Computed values

At the DFT (r2SCAN) level, CuAgGaAlTe4 in #5 shows an average volume per atom of 28.9 A^3/atom.
At the GFN1-xTB (tight binding) level, Nb3PtS8 in #164 shows an average volume per atom of 15.4 A^3/atom.